Ca2CoTeO6 [P21/c], (001) surface plane, terminated by 2 O, with CoTe beneath, from the bulk band edges
functional: r2SCAN+U
CBM depth below vacuum: 3.36 eV

Ag2ThBr8 [C2/m]
functional: HSE
theoretical E_g (monolayer): 2.80 eV